First-principles data

formula  symmetry  case  theory  remark  result
clean monoclinic ZrO₂(001) surface  -  etch step HCl(g) → Cl (on 2 Zr) + H (on 1 O) (HCl splitting its H-Cl bond, starting over Zr and O), 1.07 nm² cell  rev-vdW-DF2//r2SCAN+rVV10  not checked against measurements; other bonds change too; the surface is metastable, as it has a lower form  energy of the same dissociation (from the separated reactants to its lowest product found, which may be bonded otherwise than in the equation) -2.41 eV
monoclinic HfO₂  -  fluorine substitutional on oxygen neighboring a tin substitutional on hafnium, charge +1, on the O site with 3 Hf at 2.04 to 2.14 Å  DFT (r2SCAN)  such values missed their lab check  O 1s ΔBE (initial state, defective minus perfect crystal, 2-atom average at 2.0 Å from the defect center) 0.51 eV; O 1s binding energy shift relative to defect-free bulk in the initial-state approximation (single atom 2.1 Å from the defect centre) 0.39 eV; O 1s binding energy shift relative to defect-free bulk in the initial-state approximation (single atom 2.4 Å from the defect centre) 0.36 eV; O 1s binding energy shift from the defect-free crystal in the initial-state approximation, for one atom 3.1 Å from the defect centre (lower value of 2 site types at this distance) 0.14 eV; initial-state O 1s core-level binding energy shift relative to the pristine crystal for an atom 3.1 Å from the defect center (higher value of 2 inequivalent site types at that distance) 0.24 eV; O 1s binding energy shift from the defect-free crystal in the initial-state approximation, for one atom 3.2 Å from the defect centre (lower value of 2 site types at this distance) 0.21 eV
gaseous IO2⁻  -  singlet, anion of: iodine dioxide  ωB97X-D3(BJ)  -  zero point energy (ZPE) 0.109 eV
Sc–La pair (neutral atoms, isolated)  -  lowest electronic state found, classical scattering by the repulsive part of the potential, La striking Sc at rest, by laboratory energy  scalar-relativistic r2SCAN  not checked against measurements  nuclear stopping cross section per target atom at a projectile energy of 409 eV 701 eV Å²; nuclear stopping cross section per target atom at a projectile energy of 1227 eV 1290 eV Å²; nuclear stopping cross section per target atom at a projectile energy of 4090 eV 2210 eV Å²; nuclear stopping cross section per target atom at a projectile energy of 12269 eV 3410 eV Å²
Mo(110), with half a layer of O in threefold hollows (2×1)  -  surface Mo atom (bonded to 2 O and 10 Mo, and to Ru of the adsorbate; 1.1 Å below the adsorbate-free surface's top heavy atom) beside intact adsorbed (benzene)(1,3-cyclohexadiene)ruthenium, coverage 0.89 per nm²  PBEsol ΔSCF on r2SCAN+rVV10 geometries  its lab check passed, but had no case like this; partly dissociated, with a bond stretched by over 18%; at best metastable, as a reacted form is lower  Mo 3d5/2 core-electron binding energy (CEBE) from EF on a scale anchored to one measured line 228.14 eV; ΔEB(Mo 3d5/2) relative to the substrate line 0.24 eV
amorphous multicomponent oxide with In, Ga and Zn cations in a mole ratio of 3:1:2  -  O atom (bonded to 1 In, 1 Ga and 2 Zn; 3.25 Å from the defect) at interstitial H (charge +1; as a hydroxyl; nearest metals Zn at 2.3 Å, Zn at 2.3 Å, In at 2.6 Å, In at 2.9 Å and In at 3.0 Å)  LAK on r2SCAN geometries  such values missed their lab check; a learned potential made the glass  ¹⁷O quadrupolar coupling constant C_Q -2.66 MHz
bismuth-doped 4H-SiC (P6_3mc) containing 3.0×10²¹ cm⁻³ of substitutional Bi_Si (6.25% of that sublattice)  -  periodic array of neutral dopants, site beside 4 C (quasi-cubic), at the undoped r2SCAN lattice, site symmetry 3m, no spin-orbit coupling  HSE06 on r2SCAN geometries  this method missed its lab check; another form is close in energy, and other methods may prefer it  computed energy gap change of the dopant-free host with an equal number of excess electrons in a homogeneous neutralizing background -0.092 eV; optical mass m_opt with the donors replaced by host atoms and jellium at the same free-electron count 0.482 m_0; unscreened plasma frequency of the undoped host with the same number of electrons in a jellium background 2.94 eV
gaseous BCl3(thf)⁻  -  doublet, rearranged, anion of: trichloro(tetrahydrofuran)boron  ωB97X-D3(BJ)  -  shortest d(B–Cl) 1.864 Å; B–O distance 1.409 Å
a-TiO₂ slab with 4.1 surface OH per nm²  -  reaction Ru(tmm)(CO)3 → Ru(tmm)(CO)2* + CO (Ru(tmm)(CO)3 = tricarbonyl(trimethylenemethane)ruthenium) at a full inhibitor layer of butanethiol (bound by BuSH + OH* → C4H9S* + H2O; 2.7 per nm²), 1.46 nm² cell  HSE06-D3(BJ)//r2SCAN+rVV10  not checked against measurements; one patch of a glass that a learned potential made  ΔE‡ relative to the separated reactants 1.24 eV; activation barrier from the adsorbed state 2.07 eV; TS energy on the inhibited surface relative to that on the uninhibited surface, each at its best site 0.44 eV; reaction energy from the separated reactants to the adsorbed products 0.94 eV; ΔE_rxn (separated reactants → separated products) 0.95 eV
amorphous multicomponent oxide with In, Ga and Zn cations in a mole ratio of 4:2:3  -  Zn atom (neighbours O at 1.89, 1.92, 2.03 and 2.13 Å; H at 1.80 Å; nearest metal Zn at 2.94 Å; 1.8 Å from the defect) at interstitial H (charge 0; as H on metal; nearest metals Zn at 1.8 Å, In at 2.0 Å, Zn at 3.1 Å, In at 3.1 Å and Zn at 3.1 Å)  LAK on r2SCAN geometries  a learned potential made the glass; the structure isn't a minimum in HSE06; this form is never the stable one in HSE06  local s spin magnetization inside the PAW sphere -0.013 electrons; p component of the local spin magnetization in the PAW sphere -0.012 electrons; d-projected spin population within the atomic PAW sphere 0.104 electrons
amorphous Si2N2O  -  reaction Si-N + H2O → Si-OH + H-N of one molecule with one Si-N bond, at one 1.75 Å bond picked as typical, with the attacked Si bonded to 1 O and 3 N, and the leaving N to 3 Si at angles of 87° and 134° to the bond  r2SCAN on r2SCAN+rVV10 geometries  not checked against measurements; a learned potential made the glass; other bonds change too  encounter complex energy relative to the infinitely separated molecule and glass 0.37 eV
wurtzite AlN  No. 186  germanium substitutional on nitrogen, net spin 0 μB at charge +5 and 1 μB at charge +4  hybrid DFT (HSE06)  one charge is never the lowest (negative U); an unsure charge correction; such values missed their lab check  E(q = +5, Req of q = +4) − E(q = +5, Req of q = +5) 1.85 eV; E(q = +4, Req of q = +5) − E(q = +4, Req of q = +4) 1.41 eV
4H-SiC  P63mc  vacancy of C next to a vacancy of C, on the quasi-cubic site of C and the quasi-cubic site of C, net spin 0 μB at charge 0 and 1 μB at charge -1  DFT (r2SCAN)  such values missed their lab check  E(q = 0, Req of q = -1) − E(q = 0, Req of q = 0) 0.43 eV; Huang–Rhys factor on the q = 0 potential energy surface, starting from the q = -1 structure 10; effective phonon energy ħΩ in charge state 0, along the 0/-1 configuration coordinate 36 meV; E(q = -1, Req of q = 0) − E(q = -1, Req of q = -1) 0.39 eV; Huang–Rhys factor on the q = -1 potential energy surface, starting from the q = 0 structure 9.5; effective phonon energy ħΩ in charge state -1, along the 0/-1 configuration coordinate 35 meV
F-covered amorphous SiO₂ (4.1 F atoms/nm²)  -  etch step (*O)2SiF2 + Cl(g) → (*O)SiClF2 + *O• (Cl• breaking the Si-O back bond, from the Si side; once the site has reacted with 1 HF), at a site where one Si atom starts bonded to F at 1.56, F at 1.57, O at 1.60, O at 1.60 Å, 1.45 nm² cell  ωB97M-V//r2SCAN+rVV10 with a CCSD(T) cluster correction  not checked against measurements; one patch of a glass that a learned potential made; one site of one small amorphous model; the surface is metastable, as it has a lower form; without the halogen atom's spin-orbit coupling  adsorption energy of the reactant in the initial state, negative when bound -0.16 eV; reaction energy with the separated reactants as the zero of energy 1.39 eV
amorphous oxide of In and Zn in the atomic ratio 1:3  -  Zn atom (bonded to 4 O; to 5 O without the defect; 2.42 Å from the defect) at an O vacancy holding one H (charge -1; as H on metal; the missing O was bonded to 1 In and 3 Zn; nearest metals Zn at 2.0 Å, Zn at 2.1 Å, Zn at 2.4 Å, In at 2.5 Å and Zn at 3.1 Å)  DFT (r2SCAN)  such values missed their lab check; a learned potential made the glass; it may ionize in a larger cell; metals trap two of the electrons, and in HSE06 such forms are almost never as stable as charge +1; includes a lasting rearrangement of the glass; the sign means little, as η is near 1  ⁶⁷Zn NQCC (C_Q) 24.5 MHz; EFG asymmetry parameter η 0.91
La-for-Hf substitution in a monoclinic HfO₂(010) stack with TiN(001) electrodes on both sides  -  2.8 Å from the electrode's outer plane at interface 1, at a site bonded to 7 O, 9.4×10¹³ per cm²  DFT (PBEsol)  one site in one model; not checked against measurements  defect formation energy (DFE) at the electrode's EF, w.r.t. La(dhcp) and Hf(hcp) -0.28 eV
amorphous In-Ga-Zn oxide (In:Ga:Zn = 5:1:6)  -  O atom (bonded to 1 In and 3 Zn; 3.06 Å from the defect) at an O vacancy (charge +2; the missing O was bonded to 1 In, 1 Ga and 2 Zn; nearest metals Zn at 2.0 Å, Ga at 2.1 Å, In at 2.3 Å, Zn at 2.8 Å and Zn at 3.0 Å)  DFT (r2SCAN)  not checked against measurements; a learned potential made the glass; without the cell's charged background, about 0.2 eV higher per unit of positive charge; with the core hole its sign may differ  O 1s XPS binding energy shift (initial-state approximation) referenced to the mean of all O sites in the defect-free film 0.02 eV; initial-state contribution to the O 1s binding energy shift, referenced to the same atom with no defect present 0.04 eV
OH-covered Cu₂O(100) (5.6 bridging OH per nm²), a model for native Cu oxide  -  reaction O-H* + TiCl4 → O-TiCl3* + HCl, 1.43 nm² cell  optB88-vdW//r2SCAN+rVV10  r2SCAN+rVV10 missed its lab check on barriers  ΔE‡ relative to the separated reactants -0.58 eV
HfO₂ on Al₂O₃ (both amorphous)  -  O atom (bonded to 3 Hf at 2.05 to 2.14 Å; 3.8 Å from the defect's centre; 4.1 Å into the amorphous HfO2 from the interface) at interstitial H (charge -1; 4.2 Å into the amorphous HfO2 from the interface) in a stack  r2SCAN ΔSCF on HSE06 geometries  atoms' shifts narrowly missed their lab check; one small model of the interface; includes a wider rearrangement of the stack  O 1s BE shift vs. the same atom without the defect -0.01 eV
second intermediate in the aqueous cleavage of the Si-As bond of SiH2(OH)-AsH2 (a cluster model of arsenic-doped silicon) by OH⁻  -  3 further explicit waters, etchant at 1 mol/L, associative path; at this point: with the bond broken and a new group on the center  ωB97M-V/SMD//B3LYP-D4  -  IAO charge on the central Si atom 1.37 e; IAO charge on the leaving As -0.63 e
amorphous InGaZnO4 of low density (4.75 g/cm³)  -  In atom (bonded to 5 O; 2.60 Å from the defect) at interstitial H (charge +1; as a hydroxyl; nearest metals In at 2.6 Å, In at 2.6 Å, Zn at 3.7 Å, Zn at 3.7 Å and Zn at 3.8 Å)  DFT (r2SCAN)  such values missed their lab check, which had only other elements; a learned potential made the glass; the sign means little, as η is near 1  QCC C_Q for In-115 -184 MHz; EFG asymmetry parameter η 0.90
dissociative ionization of gaseous ZrCl₂(OH) into ZrCl(OH) + Cl⁺ + 2 e⁻ by electron impact  -  -  r2SCAN-D4//ωB97X-D3(BJ)  not checked against measurements; a ground state's spin is unsure  thermochemical threshold at 0 K 18.39 eV
B- and P-doped silica glass with B:P:Si = 3:2:14 (simulated as Si₂₈B₆P₄O₇₅)  -  reaction Si-O + HF → Si-F + H-O of one molecule with one Si-O bond, at one 1.63 Å bond picked for a low transition state, with the attacked Si bonded to 4 O, and the leaving O to 2 Si at an angle of 126° to the bond, at the transition state  r2SCAN+rVV10  the glass is a bond-switching model; the highest of 2 saddles  imag. freq. (rest of host fixed) 511 cm^-1; Si···O separation of the attacked centre and the leaving atom 1.77 Å; Si–F distance (attacked atom to the molecule's F) 2.01 Å; distance between the F of the molecule and the transferred H 1.23 Å; O(leaving)–H(transferred) distance 1.14 Å
gas-phase reaction LuEt3 → LuEt2 + Et  -  -  a collision-limit estimate on ωB97M-V//PBE0-D3(BJ)  not checked against measurements  maximum possible log10 k∞ at 200 °C, k∞ in s⁻¹ -9.6; maximum possible log10 k∞ at 300 °C, k∞ in s⁻¹ -4.3; maximum possible log10 k∞ at 400 °C, k∞ in s⁻¹ -0.6
O_S substitution with a neighbouring V_S on the far side of free-standing 1L 2H-MoS₂  -  -  r2SCAN+rVV10  not checked against measurements  binding energy of the complex (positive = bound) for neutral defects 0.08 eV
Cu  No. 225  O_i–P_Cu defect pair, 108-site supercell, 1.64 Å apart, sharing no host neighbours, O beside 4 Cu  DFT (r2SCAN)  not checked against measurements  Eb (positive if bound) 0.465 eV
SiMe3(NMe2) adsorbed on hydroxylated β-Ga2O3(010), with 5.8 terminal OH and 5.8 bridging OH per nm²  -  coverage 0.73 per nm², intact  rev-vdW-DF2//r2SCAN+rVV10  not checked against measurements  Ead (negative values indicate attraction to the surface) -0.88 eV
O dangling bond (backed by one Si) near the interface of SiO2 on the polar faces of 4H-SiC  -  3.3 Å into the amorphous SiO2 from interface 1, the Si face, (0001), of 4H-SiC against SiO2  TASK  one site in one model; the same calculation in HSE06 missed its lab check  0/-1 trap level above the valence band edge of 4H-SiC 0.44 eV
gas-phase reaction Sc2Cl6 → 2 ScCl3  -  -  r2SCAN-D4//PBE0-D3(BJ)  not checked against measurements  ΔH_diss at 298 K 195.7 kJ/mol
rearranged OH-terminated amorphous Al₂O₃ after adsorption of 5.4 HCl/nm²  -  1.11 nm² cell  HSE06//r2SCAN+rVV10  a rebuilt layer, which a real surface needn't reach; one patch of a glass that a learned potential made  vacuum level offset between the modified and unmodified surfaces (modified minus unmodified), referenced to the bulk-like region of the slab 1.76 eV
gaseous Fe(C6H6)  -  name: (benzene)iron  binary-encounter-Bethe (BEB) theory on Hartree-Fock orbitals with an ωB97M-V threshold  not checked against measurements; Hartree-Fock's electronic state may differ from DFT's; spin-contaminated  total EI cross section (50 eV) 16.3 Å²; total EI cross section (70 eV) 17.2 Å²; total EI cross section (100 eV) 16.8 Å²; total EI cross section (200 eV) 13.6 Å²; total EI cross section (500 eV) 8.17 Å²; total EI cross section (1000 eV) 5.03 Å²
free-standing 2H-MoTe₂ monolayer with an adsorbed K atom  -  -  hybrid DFT (HSE06)  the spin is unsure; may be a broken-symmetry spin state; such sites, shapes and spins missed their lab check  N_↑ − N_↓ (q = -1) 0.0 μB